{"compound": "Bi1 Ge1 Sb1 Se4", "system": "two-dimensional (2D) nanosheet", "method": "revPBE", "remark": "doubtful", "electron affinity [eV]": 5.3}
{"compound": "Mo1 N2 Ti1", "space_group": "P3̄m1", "method": "DFT (LDA)", "density of states within about 0.2 eV of the Fermi level [states/eV per atom]": 0.268, "mean Fermi velocity [10⁵ m/s]": 3.696}
{"compound": "Ag1 Cl2 Li1", "space_group": "C2/m", "method": "PBE0@PBE", "calculated widest gap near the Fermi level [eV]": 4.262, "calculated gap between filled and empty levels [eV]": 4.262}
{"compound": "hcp cobalt", "space_group": "P6₃/mmc", "system": "(0001) slab, 15.8 Å thick film", "experiment": "Co (β (HCP), P63/mmc): mean surface energy = 2.1 J/m²", "method": "DFT-PBE", "remark": "doubtful: it includes the strain energy of another functional's geometry", "surface energy [J/m2]": 2.1}
{"compound": "wurtzite MgTe", "space_group": "P63mc", "system": "neutral Li interstitial, 36-atom cell", "experiment": "undoped MgTe (β, wurtzite, P63mc): band gap = 3.49 eV (direct)", "method": "DFT-PBE", "calculated widest gap near the Fermi level [eV]": 2.218, "calculated gap between filled and empty levels [eV]": 0.000}
{"compound": "CoB", "space_group": "Pnma", "system": "(100) surface, 5.1 Å film", "method": "DFT-PBEsol", "mean distance to the nearest neighbour [Å]": 1.898, "distance between the film's outermost nuclei [Å]": 3.990, "shortest distance between two atoms [Å]": 1.809}
{"compound": "RbPb2PBr2", "space_group": "P-6m2", "system": "Ge substituting for P, 1 in 4", "method": "DFT (LDA)", "remark": "doubtful: the moment doesn't fit the electron count, so bands are partly filled on this k-mesh", "net spin moment of the cell [μB]": 0.529, "largest spin moment on one atom [μB]": 0.031}
{"compound": "In2GaAl2As5", "space_group": "Cm", "system": "(010) surface, 8.3 Å film", "method": "MACE-MPA-0+D3(BJ) (machine-learned potential)", "surface energy [J/m2]": 0.7}
{"compound": "Ni3 Te2", "space_group": "P2₁/m", "system": "(010) slab, 7.6 Å thick film", "method": "DFT-PBE", "work function [eV]": 4.7}
{"compound": "delafossite LaCuO2", "space_group": "R-3m", "system": "(11-20) surface, 5.7 Å film", "method": "DFT-PBEsol", "calculated band gap [eV]": 1.7}
{"compound": "cuprous iodide", "space_group": "P3m1", "system": "two-dimensional (2D) nanosheet, 2 layers thick", "experiment": "CuI (F-43m): electron affinity = 3 eV", "method": "DFT-HSE06", "electron affinity [eV]": 2.4}
{"compound": "ScAl2InO6", "space_group": "Cm", "method": "DFT (LDA)", "mean electron effective mass [m_e]": 0.46}
{"compound": "Cd1 Hg1 S1 Te1", "space_group": "P3m1", "system": "neutral Te monovacancy, supercell size: 36 atoms", "method": "DFT-HSE06", "calculated widest gap near the Fermi level [eV]": 0.853, "calculated gap between filled and empty levels [eV]": 0.853}
{"compound": "K4 S1 Se5", "space_group": "Cm", "method": "r²SCAN+D3(BJ)", "volume [Å³/atom]": 30}
{"compound": "PdSn4", "space_group": "Ccce", "system": "(110) surface, 8.4 Å film", "method": "DFT-PBEsol", "work function [eV]": 4.3}
{"compound": "GaAl2PAs2", "space_group": "Cm", "system": "neutral Cu interstitial, 36-atom cell", "method": "DFT (LDA)", "calculated widest gap near the Fermi level [eV]": 1.169, "calculated gap between filled and empty levels [eV]": 0.000}